Simulation summary

hexagonal SrBeSi (P63/mmc) by PBE → volume 21.5 Å³ per atom
tetragonal K2MgAs2 (P-421m) by HSEsol → volume 27.1 Å³ per atom